Computed values

Crystal & Symmetry & System & Theory & Remark & Result \\
\hline
ordered Ga$_{0.5}$Al$_{0.5}$As & R-3m & - & DFT-PBEsol & - & ρ(300 K) 32.6 μΩ cm \\
RbKAuAs & P2$_1$/m & (010) in-plane biaxial strain of -2.25% & SG4 & doubtful & average high-frequency dielectric constant 7.093; directionally averaged long-wavelength refractive index 2.663 \\